First-principles data

[HSE06] CaCu4Zn2, thin film exposing the (101) face, ca. 8 Å thick, in the ordered crystal's own setting, outermost Cu sites occupied by Ag: calculated band gap = 0.00 eV
[HSE06] orthorhombic IrGe (100) surface (space group Pnma, #62), thickness t = 11.1 Å: work function = 4.87 eV
[PET-OMat-S+D3(BJ) (machine-learned potential)] monoclinic MgAl2Se2Te2 (space group C2, #5): formation energy = -0.72 eV per atom
[LDA+U] YNiF5 (space group C2/c) (remark: not the ground state): largest spin moment on one atom = 1.762 μB
[TM] monoclinic GaAl4P4As (010) surface (space group Cm, #8), thickness t = 7.8 Å: ionization potential = 5.66 eV
[r²SCAN+rVV10] Cu2CrSe4 (space group P-42m), V substituting for Cr, 1 in 4: lattice constant a = 5.399 Å, lattice constant c = 5.382 Å, mean distance from the doped site to its 4 nearest neighbours = 2.311 Å, change in volume per atom = 0.320 %
[r2SCAN] Y3Ni2Si2 (space group Immm), (010) surface, 4.1 Å film: surface energy = 1.49 J/m²
[HSE06] cubic Li2PtH6 (space group Fm-3m, #225), Bi_Pt defect, sublattice concentration 1/8: substitution energy = 8.03 eV
[r2SCAN] Cu2CdSnS2Se2 (space group Fmm2), Bi substituting for Sn, 1 in 4: substitution energy = 1.17 eV
[r2SCAN] FeB-type TiSi (space group Pnma), (110) surface, 6.3 Å film: surface energy = 1.93 J/m²
[HSE06] triclinic In2Al2PSb3 (space group P1, #1), Si_Sb defect (site 1 of 3), sublattice concentration 1/12: substitution energy = 1.58 eV
[PBEsol] cubic CoCu2 (111) surface (space group Fm-3m, #225), thickness t = 9.4 Å: mean distance to the nearest neighbour = 2.321 Å, distance between the film's outermost nuclei = 7.355 Å, shortest distance between two atoms = 2.272 Å
[LDA] orthorhombic Sr2Au3Ga (space group Pmm2, #25), Vac_Au (q = 0) defect (next to 1 Au and 2 Ga), 24-atom supercell, elemental reference states (remark: doubtful: it includes the strain energy of another functional's geometry): formation energy = 1.52 eV
[PET-MAD-S 1.6 (machine-learned potential)] tetragonal SrMg2SnSi (space group I4mm, #107): shear modulus (Hill average) = 34.07 GPa, Young's modulus (Hill average) = 81.97 GPa, elastic constant C11 = 100.3 GPa, elastic constant C12 = 9.47 GPa, elastic constant C13 = 24.79 GPa, elastic constant C33 = 96.00 GPa
[r2SCAN] orthorhombic TaIr5 (010) surface (space group Cmmm, #65), thickness t = 17.4 Å: density of states within about 0.2 eV of the Fermi level = 0.769 states/eV per atom
[rev-vdW-DF2] 2H-TaS2 (space group P6_3/mmc, #194), atomically thin sheet, 1-layer (remark: doubtful: the average over energy may be far from the value at the Fermi level itself, and can even change the other way): density of states within about 0.2 eV of the Fermi level = 0.792 states/eV per atom